Calculated properties

At the DFT (PBEsol) level, K10N3Br (space group P-6m2, #187) (remark: doubtful) shows a mean distance d_avg of the 6 nearest atoms from the Br site of 3.914 angstrom.